## chalcopyrite ZnGeP2, +1.5% uniaxial strain along [001]
DFT (PBEsol) results
lowest optical phonon at the zone centre (negative if imaginary): 93.45 cm⁻¹
mean electronic relative permittivity: 12.32
long-wavelength refractive index (mean over directions): 3.510
observed: unstrained ZnGeP2 (I-42d): refractive index = 3.14 (at 2300 nm); unstrained ZnGeP2 (chalcopyrite, I-42d): electronic permittivity = 10.07

## Cd3AlGaSnO8 (Cm), +1% biaxial strain in the (010) plane
SCAN results
remark: doubtful
hole mass (harmonic mean over directions): 2.492 m_e